Calculated properties

We ran r²SCAN on orthorhombic ordered ScTa<sub>0.5</sub>Nb<sub>0.5</sub>O<sub>4</sub> (Immm) (remark: doubtful: the cell and its end members may not have kept one structure) and found that its mixing enthalpy with respect to Cmmm ScTaO<sub>4</sub> and Cmmm ScNbO<sub>4</sub> is 0.096 meV/atom.